Simulation summary

## Cd4AsSe2I (I-42m)
optPBE-vdW results
remark: doubtful: it includes the strain energy of another functional's geometry
formation energy per atom: -0.49 eV per atom

## NbWMo2(100) slab (Immm), slab thickness = 11.1 Å
HSE06 results
DOS near EF (about ±0.2 eV): 0.607 states/eV per atom

## HPbOI(010) slab (Pnma), slab thickness = 8.3 Å
r2SCAN+rVV10 results
remark: doubtful: it includes the strain energy of another functional's geometry
surface formation energy: 0.37 J m⁻²

## Ni7Al(100) slab (I4/mmm), slab thickness = 5.2 Å
PBEsol results
surface formation energy: 2.63 J m⁻²

## Cu2Ti3O8 (C2/m), neutral Ti-site vacancy (site 2 of 2), simulation box of 26 atoms
HSE06 results
remark: not the ground state
calculated largest energy gap near the Fermi level: 1.180 eV
calculated electronic gap between occupied and empty levels: 0.845 eV
total magnetization of the cell: 4 μB
maximum atom-resolved spin moment: 0.973 μB

## Mg2Au9Ag (P4/mmm), neutral Ag self-interstitial, simulation box of 48 atoms
PBEsol results
DOS near EF (about ±0.4 eV): 0.297 states/eV per atom

## Y2ZnGa3(11-20) slab (P3m1), slab thickness = 4.3 Å
HSE06 results
calculated band-gap energy: 0.00 eV

## infinite-layer SrCuO2 (P4/mmm)
PBEsol+DMFT results
largest paramagnetic-state d-shell local moment at long times: 0.148 μB
instantaneous d-shell moment (maximum over sites): 0.745 μB
mass enhancement m*/m: 1.553

## CaInF6(001) slab (Fm-3m), slab thickness = 17.2 Å
vdW-DF3-opt1 results
DOS near EF (about ±0.2 eV): 1.947 states/eV per atom

## SiSbSe3 (R-3), sheet, 1 layer
PBEsol+D3 results
mh* (harmonic average over directions): 0.660 m_0

## CaYAgS3 (P21/m)
HSE06 results
minimum distance between any two atoms: 2.492 Å

## Pb8S3SeTe4 (R-3m), neutral Se on the S site, relative to the pure elements, supercell of 32 atoms
AM05 results
remark: doubtful: it includes the strain energy of another functional's geometry
defect formation enthalpy ΔHf: -0.20 eV

## PtAg2Cu3 (Pmmm), Zn substituting for Ag, 1 in 12
r2SCAN+D3(BJ) results
energy of substitution: -0.99 eV

## Ga2AlP3 (Pm), neutral Ga-site vacancy (site 4 of 4), simulation box of 24 atoms
r2SCAN results
average displacement of first-nearest-neighbor atoms away from the defect site: -0.002 Å
max. displacement of host atoms: 0.094 Å

## Fe2Si (P-3m1), Bi substituting for Si, 1 in 12
HSE12 results
DOS near EF (about ±0.4 eV): 0.296 states/eV per atom
spin polarisation of the electronic states near the Fermi level: -44.02 %
total magnetization of the cell: 58.81 μB
maximum atom-resolved spin moment: 3.122 μB

## Tl2ZrF6(10-10) slab (P-3m1), slab thickness = 10.5 Å
HSE06 results
average nearest-neighbour interatomic distance: 2.171 Å
separation of the film's two opposite outermost atomic planes: 8.792 Å
minimum distance between any two atoms: 1.972 Å

## Nb5W2Mo5 (C2/m), neutral Mo-site vacancy (next to 2 Mo and 6 Nb), simulation box of 36 atoms
r2SCAN+SOC results
DOS near EF (about ±0.4 eV): 0.657 states/eV per atom

## ScPb2BiO6(010) slab (P21/c), slab thickness = 8.8 Å
r2SCAN+rVV10 results
calculated band-gap energy: 1.14 eV

## InAu2SbBi2(11-20) slab (R3m), slab thickness = 9.4 Å
HSE06 results
remark: doubtful
DOS near EF (about ±0.2 eV): 0.398 states/eV per atom

## Hg3Zn2Te5 (R3m)
PBEsol results
bulk modulus K: 44 GPa

## SrPtWO6 (P312), neutral O vacancy, 27-atom cell
HSE06 results
calculated largest energy gap near the Fermi level: 3.407 eV
calculated electronic gap between occupied and empty levels: 3.407 eV

## In4SnTe5 (I4/mmm), (001) surface, 15.5 Å film
HSE06 results
remark: doubtful
WF: 4.51 eV

## Ta2RuN3 (P-62m), (10-10) surface, 8.9 Å film
r2SCAN results
surface formation energy: 3.22 J m⁻²

## Rb2KAs (P63/mmc), neutral H at an interstitial site, relative to the pure elements, supercell of 32 atoms
LDA results
remark: doubtful: it includes the strain energy of another functional's geometry
defect formation enthalpy ΔHf: 0.43 eV